DFT results

1. La$_2$Fe$_{17}$ (space group R$\bar{3}$m), (0001) plane strained biaxially by +1%: HSE average DOS within approximately ±0.4 eV of the Fermi level 0.439 states/eV per atom, spin polarisation near the Fermi level -42.04 %, maximum spin magnetic moment on a single atom 3.032 Bohr magnetons
2. BaSbAs$_2$ (space group C2/m): PET-MAD-S 1.6 (machine-learned potential) G$_{VRH}$ 19.94 GPa, Hill Young's modulus E$_H$ 49.84 GPa, VRH Poisson's ratio 0.250, longitudinal acoustic velocity (polycrystalline average) 3.268 km s⁻¹, polycrystalline shear wave velocity 1.887 km s⁻¹, elastic Debye temperature θ$_D$ 200.0 K
3. TiCdMg$_2$ (space group P4/mmm): DFT-LDA formation enthalpy 0.02 eV per atom
4. Zn2SnSiSb4 (space group I-4): WC (remark: doubtful: the gap is so narrow that the bands may be crossed or inverted) computed direct band gap 0.124 eV
5. LiAgSO$_4$ (space group I$\bar{4}$): MACE-MPA-0 (machine-learned potential) C44 11.15 GPa, VRH Poisson's ratio 0.381, longitudinal acoustic velocity (polycrystalline average) 4.003 km s⁻¹, polycrystalline shear wave velocity 1.758 km s⁻¹, elastic Debye temperature θ$_D$ 240.6 K
6. Ti3CoS6 (space group R3), R3 order with 50% unlike pairs: r²SCAN computed energy band gap 0.00 eV; vs observed: Co0.3333TiS2 (alloy): band gap 0 eV (a metal, no gap)
7. Se (space group C2/c), at 2 GPa: TASK CBM effective mass 0.27 m_0
8. La$_2$Sc$_4$Sb$_2$S (space group Cm): HSE12s computed energy band gap 0.00 eV
9. TaRh (space group P2$_1$/m): RPA@r²SCAN formation enthalpy -0.47 eV per atom
10. Cu$_2$MnSnS$_4$ (space group Fmm2): GGA-PBEsol volume per atom 19.6 Å³/atom
11. D019 Ni$_3$In: HSE average DOS within approximately ±0.2 eV of the Fermi level 0.349 states/eV per atom, spin polarisation near the Fermi level -17.40 %, maximum spin magnetic moment on a single atom 0.613 Bohr magnetons
12. SnSi4CGe4 (space group I-4m2), +6.75% shear strain between [110] and [001]: GFN1-xTB (tight binding) average DOS within approximately ±0.2 eV of the Fermi level 0.091 states/eV per atom, strain energy 11.80 meV per atom, σ$_{shear}$ 2.574 GPa
13. CuIn$_2$AlO$_5$ (space group P3m1): r²SCAN+rVV10 average DOS within approximately ±0.2 eV of the Fermi level 0.267 states/eV per atom
14. Sc$_2$AuAl$_3$ (space group P3m1): GGA-PBEsol formation enthalpy -0.61 eV per atom
15. PbTe$_2$ (space group I4/mcm): r²SCAN incompressibility 41 GPa
16. KLiMoO4 (space group I-4): HSE03 computed direct band gap 6.026 eV
17. CsRbTeSe (space group P3m1): PBEsol+D3(BJ) (remark: doubtful: it includes the strain energy of another functional's geometry) formation enthalpy -0.96 eV per atom
18. Sr$_2$CaBr$_6$ (space group C2/m), +1.5% uniaxial deformation along [001]: PET-OMAD-S+D3(BJ) (machine-learned potential) volume per atom 31.7 Å³/atom
19. Pt$_5$CuSi (space group P4/mmm): HSE volume per atom 14.9 Å³/atom
20. Ni$_2$Te (space group P6$_3$/mmc): DFT-LDA (remark: doubtful: it includes the strain energy of another functional's geometry) formation enthalpy 0.01 eV per atom
21. Sr$_2$AlNbO$_6$ (space group Fm$\bar{3}$m), (111) plane strained biaxially by +1.5%: r²SCAN+rVV10 volume per atom 12.0 Å³/atom
22. FeGe2 (space group I4/mcm): AM05+SOC average DOS within approximately ±0.2 eV of the Fermi level 0.519 states/eV per atom, maximum spin magnetic moment on a single atom 1.172 Bohr magnetons, maximum absolute m$_{orb}$ over all atomic sites 0.037 Bohr magnetons; vs observed: ordered moment 1 μB (for Fe, 4.2 K, approximate)
23. UIr$_2$Ge$_2$ (space group I4/mmm): CHGNet 0.3.0 (machine-learned potential) (remark: not the ground state; without LO-TO splitting) highest Γ-point phonon frequency 247 1/cm
24. Mg$_2$Cd$_3$SSe$_4$ (space group Imm2): GGA-PBEsol (remark: doubtful) ε$_s$ 9.0